{"compound": "reaction Hf(cyclo[CCHCHCHCH])CpCl* → HfCpCl* + cyclo[CCHCHCHCH]* on Hf/N-terminated HfN(100)", "method": "RPBE//rev-vdW-DF2", "activation barrier from the adsorbed reactant [eV]": 1.36}
{"compound": "surface reaction MoOCl₄_ads → MoCl₄_ads + O_ads on Mo(321) with 5.4 × 10¹⁴ cm⁻² of preadsorbed Al", "system": "1.11 nm² cell", "method": "optB88-vdW//rev-vdW-DF2", "remark": "the same calculation in rev-vdW-DF2 missed its lab check on clean surfaces' barriers; an adsorbed state may be short-lived; it may split as it lands", "activation barrier from the adsorbed reactant [eV]": 0.33}
{"compound": "the reaction HF* → F* + H* on Ru(0001) precovered with 11.8 F per nm²", "system": "1.02 nm² cell", "method": "optB88-vdW//rev-vdW-DF2", "remark": "the same calculation in rev-vdW-DF2 missed its lab check on clean surfaces' barriers; an adsorbed state may be short-lived", "activation barrier from the adsorbed reactant [eV]": 1.75}
{"compound": "the reaction Cu(CH3CH(CH3)NC(CH3)NC(CH3)CH3)* → Cu* + CH3CH(CH3)NC(CH3)NC(CH3)CH3* on Al/Cu-terminated θ-CuAl2(101)", "method": "optB88-vdW//rev-vdW-DF2", "remark": "the same calculation in rev-vdW-DF2 missed its lab check", "activation barrier from the adsorbed reactant [eV]": 0.25}
{"compound": "Si₂Cl₆* → 2 SiCl₃* on F-precovered, Si-terminated TaSi₂(101̄2) (15.7 F nm⁻²)", "system": "1.53 nm² cell", "method": "r2SCAN+rVV10//rev-vdW-DF2", "remark": "the same calculation in rev-vdW-DF2 missed its lab check on clean surfaces' barriers; the surface itself rearranges; the layer rearranges into a lower form than its reference; the layer has a lower arrangement that the search missed; the barrier may be far too high, as the path may not begin at the reactant's lowest pose; counts from the reactant's rearranged layer; the top may be too high, as its layer is in a higher form than the reactant's; the search may have missed a lower arrangement of the layer; may include a further rebuilding of the surface; further bonds break past the saddle", "activation barrier from the adsorbed reactant [eV]": 4.49}
{"compound": "reaction Zr(N(CH3)2)* → Zr* + N(CH3)2* on Al-terminated D023-ZrAl3(110)", "method": "rev-vdW-DF2", "remark": "this method missed its lab check; the barrier may be too low, as DFT didn't follow the whole path; an earlier saddle may be higher", "activation barrier from the adsorbed reactant [eV]": 0.97}
{"compound": "the reaction SiH3N(CH3)2* → SiH2N(CH3)2* + H* on Si-terminated tetragonal WSi2(112) precovered with 8.0 Cl per nm²", "system": "1.24 nm² cell", "method": "RPBE//rev-vdW-DF2", "remark": "the surface itself rearranges; the layer has a lower arrangement that the search missed; may include a further rebuilding of the surface; the reactant is unbound in this method, so this means little", "activation barrier from the adsorbed reactant [eV]": 2.30}
{"compound": "cyclo[C(CF₃)CHC(CF₃)OSiHO]* → cyclo[C(CF₃)CHC(CF₃)OSiO]* + H* on Ir(111)", "method": "r2SCAN+rVV10//rev-vdW-DF2", "remark": "the same calculation in rev-vdW-DF2 missed its lab check; the saddle is mainly another motion than the bond's breaking", "activation barrier from the adsorbed reactant [eV]": 0.84}